DFT results

Formula; System; Functional; Remark; XPS chemical shift of Co 2p3/2 from the substrate component [eV]; Initial-state component of the Co 2p3/2 binding energy shift with respect to the substrate line [eV]; Final-state contribution to the Co 2p3/2 core-level shift relative to the substrate peak [eV]
bare Co(0001); "surface Co atom (bonded to 9 Co, and to Mo of the adsorbate; level with the adsorbate-free surface's top heavy atom) beside reacted MoO2Cl2 (split into ClMoO2 (on Co) and Cl (on Co)), coverage 1.19 per nm²"; r2SCAN ΔSCF on r2SCAN+rVV10 geometries; "its lab check passed, but had no case like this; other products may be lower; about the mean of a spin-split line"; 0.14; 0.01; 0.13